DFT results

HSE06 hybrid DFT predicts that Cd$_2$Si$_2$PAs$_3$ [C2] has a volume per atom of 23.2 Å3/atom. MACE-MPA-0 (machine-learned potential) predicts that Pd$_2$Ti [I4/mmm] has a volume per atom of 15.7 Å3/atom.